First-principles data

[SOGGA] Na2CdSTe in P3m1: atomic volume = 25.4 Å3/atom